First-principles data

SnSb2Te4 on SnSe2 was studied in r2SCAN+rVV10 with HSE06 band edges (remark: unreliable, as it has next to no gap; this method failed a lab check: barrier for holes), where its VBO (SnSe₂ − SnSb₂Te₄) equals -1.33 eV.
a WSeS/PtTeSe van der Waals heterostructure was studied in r2SCAN+rVV10 with HSE06 band edges (remark: this method failed a lab check: barrier for holes), where its VBO (PtTeSe − WSeS) equals 0.258 eV.
Within r2SCAN+rVV10 with HSE06 band edges, a MoₓW₁₋ₓSe₂ (x = 0.25)/HfSe₂ van der Waals heterostructure (remark: this method failed a lab check: barrier for holes) is found to have a VBO (HfSe₂ − Mo₀.₂₅W₀.₇₅Se₂) of -0.484 eV.
Within r2SCAN+rVV10 with HSE06 band edges, an arsenene/HfNCl van der Waals heterostructure (remark: this method failed a lab check: barrier for holes) is found to have a VBO (HfNCl − arsenene) of -1.83 eV.
Within r2SCAN+rVV10 with HSE06 band edges, a CaFI/GeSe van der Waals heterostructure (remark: this method failed a lab check: barrier for holes) is found to have a VBO (GeSe − CaFI) of 2.07 eV.
a CH/SiH van der Waals heterostructure was studied in r2SCAN+rVV10 with HSE06 band edges (remark: this method failed a lab check: barrier for holes), where its VBO (SiH − CH) equals -0.195 eV.
Within r2SCAN+rVV10 with HSE06 band edges, a ZrNCl/SnS van der Waals heterostructure (remark: unreliable, as it has next to no gap; this method failed a lab check: barrier for holes) is found to have a VBO (SnS − ZrNCl) of 2.33 eV.
a MoₓW₁₋ₓSe₂ (x = 0.75)/WSTe van der Waals heterostructure was studied in r2SCAN+rVV10 with HSE06 band edges (remark: this method failed a lab check: barrier for holes), where its VBO (WSTe − Mo₀.₇₅W₀.₂₅Se₂) equals 0.824 eV.
a MoTeSe/MoₓW₁₋ₓSe₂ (x = 0.75) van der Waals heterostructure was studied in r2SCAN+rVV10 with HSE06 band edges (remark: this method failed a lab check: barrier for holes), where its VBO (Mo₀.₇₅W₀.₂₅Se₂ − MoTeSe) equals 0.223 eV.
PtS2 on PtSSe was studied in r2SCAN+rVV10 with HSE06 band edges (remark: this method failed a lab check: barrier for holes), where its VBO (PtSSe − PtS₂) equals 0.799 eV.
an YOI/ZrS₂ van der Waals heterostructure was studied in r2SCAN+rVV10 with HSE06 band edges (remark: this method failed a lab check: barrier for holes), where its VBO (ZrS₂ − YOI) equals -0.139 eV.
PtSeTe on InSe was studied in r2SCAN+rVV10 with HSE06 band edges (remark: this method failed a lab check: barrier for holes), where its VBO (InSe − PtSeTe) equals -1.57 eV.